First-principles data

According to r2SCAN+rVV10 with HSE06 band edges, P6₃/mmc Ta₄AlC₃(0001)/Pnma GdGaO₃(110) (remark: this method failed a lab check: a barrier's change between two metals on one substrate; 4f levels left out) has an E_c − E_F at the interface of 2.04 eV and an E_F − E_v at the interface of 3.78 eV.

At the r2SCAN+rVV10 level, a P6₃/mmc Pm(0001)/R-3m MgCN₂(01-12) stack (remark: this method failed a lab check: work of separation) shows a work of separation W_sep of 0.93 J m⁻².

At the r2SCAN+rVV10 level, a Pm-3n Nb₃Sn(100)/R-3c Al₂O₃(11-23) stack shows a shortest interfacial contact distance of 2.09 Å and a dipole potential step across the interface of 0.61 eV.

According to r2SCAN+rVV10, a Fd-3m CoAl₂O₄(110)/P-4m2 InGaP₂(112) [zincblende (110)] stack has a work of separation W_sep of 1.28 J m⁻², a shortest interfacial contact distance of 1.92 Å and a dipole potential step across the interface of -0.08 eV.